Q: What does r²SCAN molecular dynamics give for the recoil ejection of Mo from the surface of H/Mo(110) at a coverage of 1.2 atoms/nm² (kick along the outward normal to the Mo atom, which has 10 Mo-Mo and 1 Mo-H bonds to the surface and lies 1.11 Å below the highest atom, 0.84 nm² cell at 0 K, one trajectory after a recoil of 7.981 eV)?
A: The magnetic moment from the spin density inside the Mo's atomic spheres at a simulation time of 137.19 fs is 4.45 μ_B, the magnetic moment from the spin density inside the Mo's atomic spheres at a simulation time of 174.59 fs is 4.52 μ_B and the magnetic moment from the spin density inside the Mo's atomic spheres at a simulation time of 220.79 fs is 4.55 μ_B.